Al2Mg3P4 [C2/c, #15], pressure: 6 GPa
functional: PET-MAD-S 1.6 (machine-learned potential)
volume: 18.2 Å3/atom

Sn4GeTe5 [I4], +2% biaxial strain in the (001) plane
functional: DFT (r2SCAN)
volume: 32.9 Å3/atom

TiSi4C5 [R3m], +2% uniaxial strain along [1-100]
functional: DFT (r2SCAN)
volume: 11.0 Å3/atom

double perovskite La2MgGeO6, -1% equibiaxial strain in (0001)
functional: DFT (r2SCAN)
volume: 11.6 Å3/atom